crystal & space group & method & result & measured \\
\hline
SnGe & P63mc & PBEsol & density 5.585 g/cm³; average nearest-neighbor distance ⟨d$_{NN}$⟩ 2.640 Å; a 4.306 Å; c lattice constant 7.084 Å; shortest Sn nearest-neighbor distance 2.640 Å & - \\
PbHgZn$_6$S$_8$ & P3m1, No. 156 & PBEsol & density 5.140 g/cm³; average nearest-neighbor distance ⟨d$_{NN}$⟩ 2.382 Å; a 3.850 Å; c lattice constant 26.59 Å; mean distance d$_{avg}$ of the 4 nearest atoms from the Pb site 2.783 Å & - \\
wurtzite CdTe & - & PBE & density 5.494 g/cm³; average nearest-neighbor distance ⟨d$_{NN}$⟩ 2.865 Å; a 4.675 Å; c lattice constant 7.665 Å; mean distance d$_{avg}$ of the 4 nearest atoms from the Te site 2.867 Å & density = 5.9 g/cm³ (wurtzite, 300 K), a = 4.57, c = 7.47 Å (hexagonal) \\
Y2Sc2AlN5 & R3m & PBEsol & density 5.114 g/cm³; average nearest-neighbor distance ⟨d$_{NN}$⟩ 2.252 Å; a 3.232 Å; c lattice constant 39.28 Å; mean distance d$_{avg}$ of the 6 nearest atoms from the Al site 2.172 Å & - \\
InLiO & Pma2, No. 28 & rev-vdW-DF2 & density 4.815 g/cm³; average nearest-neighbor distance ⟨d$_{NN}$⟩ 1.972 Å; a 6.252 Å; lattice constant b 3.125 Å; c lattice constant 9.725 Å; mean distance d$_{avg}$ of the 2 nearest atoms from the Li site 1.921 Å & - \\
ordered Ga$_{0.5}$Al$_{0.5}$P$_{0.5}$Sb$_{0.5}$ & Pm, No. 6 & PBE & density 4.123 g/cm³; average nearest-neighbor distance ⟨d$_{NN}$⟩ 2.467 Å; a 6.797 Å; lattice constant b 4.126 Å; c lattice constant 7.164 Å; conventional unit cell angle β 90.02 degrees & - \\
NbPtSe$_2$Te$_2$ & P2/m, No. 10 & rev-vdW-DF2 & density 7.692 g/cm³; average nearest-neighbor distance ⟨d$_{NN}$⟩ 2.641 Å; a 6.092 Å; lattice constant b 3.714 Å; c lattice constant 6.704 Å; conventional unit cell angle β 93.77 degrees & - \\
RbCoPBr & Cc, No. 9 & PBEsol & density 3.839 g/cm³; average nearest-neighbor distance ⟨d$_{NN}$⟩ 2.509 Å; a 8.109 Å; lattice constant b 11.50 Å; c lattice constant 4.986 Å; conventional unit cell angle β 108.2 degrees & - \\